When RaSr(O₂)₂ (C2/m, no. 12) is calculated with r2SCAN+rVV10, the elastic shear modulus is 29 GPa and the elastic modulus is 79 GPa.